Simulation summary

OH-terminated α-cristobalite SiO$_{2}$(101) with 4.9 single Si-OH groups per nm², band of the O-H stretch of hydrogen-bonded OH bonded to Hf and Si (one mode per cell) at the reacting site before the step O-HfBr3* + NH3 → O-HfBr2(NH2)* + HBr (earlier: HfBr4 binds at O-H and loses Br as HBr), 1.6 nm² supercell; GGA-PBEsol; mean internuclear distance r of the bonds taking part in the stretch 0.999 Å